Relaxed structures from a DFT study of Ca on Si's site in SiC (P63mc)

They can include metastable forms and reference structures, such as a clean host or a free molecule. Learned potentials proposed many of the starting structures, and made any amorphous part.

A periodic cell (C48CaSi47, net moment 2 μB), relaxed in HSE06 with forces of up to 0.14 eV/Å left:
96
Lattice="0 0 10.0772 9.2335 5.3309 0 0 10.6619 0" pbc="T T T"
Si 1.576 2.739 0.028
Si 3.077 5.326 0.015
Si 6.075 5.308 0.023
Si 1.531 7.946 -0.001
Si 4.6 7.993 0.003
Si 7.654 8.073 0.025
Si 3.155 10.639 0.025
Si 6.16 10.659 0.015
Si 9.232 10.659 0.002
Si 4.629 13.323 0.002
C 1.536 2.664 1.904
C 3.078 5.325 1.896
C 6.154 5.322 1.9
C 1.538 7.99 1.896
C 4.613 7.991 1.888
C 7.693 7.996 1.901
C 3.075 10.654 1.902
C 6.152 10.657 1.896
C 9.232 10.658 1.889
C 4.617 13.322 1.886
C 7.692 13.323 1.895
C 9.231 5.332 2.109
Si 1.534 4.446 2.527
Si 4.612 4.433 2.526
Si 3.072 7.105 2.523
Si 6.15 7.101 2.522
Si 4.617 9.764 2.527
Si 7.693 9.777 2.527
Si 3.078 12.434 2.523
Si 6.156 12.436 2.522
Si 9.23 12.439 2.523
Si 9.229 7.087 2.563
Si 1.516 9.772 2.554
Si 7.711 15.103 2.554
C 4.604 4.433 4.412
C 1.536 4.453 4.412
C 3.084 7.101 4.412
C 6.155 7.102 4.416
C 4.625 9.764 4.412
C 7.694 9.784 4.413
C 3.072 12.434 4.416
C 6.146 12.433 4.411
C 9.23 12.44 4.419
C 9.23 7.133 4.46
C 1.556 9.758 4.458
C 7.672 15.09 4.456
Si 1.539 2.684 5.032
Si 0 5.337 5.042
Si 3.075 5.33 5.036
Si 6.14 5.318 5.033
Si 9.231 5.329 5.044
Si 1.548 7.985 5.043
Si 4.618 7.991 5.038
Si 7.69 8.014 5.033
Si 3.092 10.649 5.031
Si 6.154 10.662 5.036
Si 4.613 13.322 5.038
Si 7.681 13.319 5.044
C 1.545 2.691 6.907
C 3.076 5.327 6.922
C 6.124 5.321 6.908
C 1.553 7.977 6.915
C 4.614 7.994 6.93
C 7.681 8.025 6.909
C 3.102 10.652 6.906
C 6.154 10.664 6.921
C 9.231 10.661 6.933
C 4.613 13.324 6.929
C 7.677 13.309 6.916
C 9.23 5.332 7.009
Si 7.63 6.253 7.492
Si 9.232 8.886 7.549
Si 1.597 11.582 7.489
Si 3.085 3.561 7.557
Si 1.542 6.21 7.567
Si 4.601 6.219 7.556
Si -0.001 8.807 7.565
Si 3.073 8.88 7.554
Si 6.143 8.897 7.556
Si 4.626 11.549 7.556
Si 7.69 11.542 7.569
Si 6.157 14.21 7.553
C 7.322 6.429 9.322
C 1.904 11.756 9.323
C 0.002 8.581 9.362
C 3.114 3.575 9.454
C 1.562 6.167 9.46
C 4.574 6.225 9.452
C 3.065 8.878 9.452
C 6.116 8.912 9.453
C 9.232 8.867 9.453
C 7.674 11.498 9.46
C 4.655 11.554 9.453
C 6.168 14.211 9.453
Ca 9.232 5.41 9.905
Si 7.703 13.277 10.076

A periodic cell (C48CaSi47, net moment 2 μB), relaxed in DD-RSH-CAM with forces of up to 0.15 eV/Å left:
96
Lattice="0 0 10.0772 9.2335 5.3309 0 0 10.6619 0" pbc="T T T"
Si 1.576 2.739 0.027
Si 3.077 5.326 0.015
Si 6.075 5.309 0.022
Si 1.533 7.945 -0.001
Si 4.6 7.993 0.003
Si 7.654 8.072 0.025
Si 3.155 10.64 0.025
Si 6.16 10.659 0.015
Si 9.231 10.659 0.002
Si 4.628 13.323 0.002
C 1.536 2.664 1.904
C 3.078 5.325 1.896
C 6.154 5.322 1.9
C 1.538 7.991 1.896
C 4.613 7.992 1.888
C 7.693 7.996 1.901
C 3.075 10.655 1.902
C 6.152 10.657 1.896
C 9.232 10.658 1.889
C 4.617 13.322 1.886
C 7.692 13.323 1.894
C 9.231 5.332 2.109
Si 1.535 4.446 2.527
Si 4.612 4.433 2.526
Si 3.072 7.105 2.523
Si 6.15 7.102 2.522
Si 4.617 9.765 2.527
Si 7.693 9.777 2.527
Si 3.079 12.434 2.523
Si 6.156 12.437 2.522
Si 9.23 12.439 2.523
Si 9.229 7.087 2.563
Si 1.516 9.772 2.554
Si 7.711 15.104 2.554
C 4.604 4.434 4.412
C 1.536 4.453 4.412
C 3.084 7.101 4.412
C 6.155 7.102 4.416
C 4.625 9.764 4.412
C 7.694 9.784 4.413
C 3.072 12.434 4.417
C 6.146 12.433 4.411
C 9.23 12.44 4.419
C 7.671 4.428 4.456
C 9.23 7.133 4.459
C 1.557 9.758 4.458
Si 1.539 2.684 5.032
Si 0 5.338 5.042
Si 3.075 5.33 5.036
Si 6.14 5.318 5.033
Si 9.231 5.329 5.042
Si 1.549 7.985 5.043
Si 4.618 7.991 5.038
Si 7.69 8.014 5.033
Si 3.092 10.649 5.031
Si 6.154 10.662 5.035
Si 4.613 13.322 5.038
Si 7.681 13.319 5.044
C 1.545 2.691 6.907
C 3.076 5.327 6.922
C 6.124 5.321 6.908
C 1.553 7.977 6.914
C 4.614 7.994 6.93
C 7.681 8.025 6.909
C 3.102 10.652 6.907
C 6.153 10.664 6.922
C 9.231 10.661 6.933
C 4.613 13.324 6.929
C 7.677 13.309 6.915
C 9.23 5.331 7.01
Si 7.63 6.253 7.492
Si 9.232 8.886 7.55
Si 1.597 11.582 7.49
Si 3.085 3.561 7.557
Si 1.542 6.21 7.567
Si 4.601 6.219 7.556
Si -0.001 8.806 7.564
Si 3.073 8.88 7.554
Si 6.143 8.897 7.556
Si 4.626 11.549 7.557
Si 7.69 11.542 7.569
Si 6.157 14.21 7.553
C 7.323 6.43 9.322
C 1.903 11.755 9.323
C 0.003 8.577 9.361
C 3.114 3.575 9.454
C 1.562 6.167 9.46
C 4.574 6.225 9.453
C 3.065 8.878 9.452
C 6.116 8.913 9.453
C 9.232 8.867 9.453
C 7.674 11.498 9.461
C 4.656 11.554 9.454
C 6.169 14.211 9.453
Ca 9.232 5.408 9.903
Si 7.702 13.277 10.076
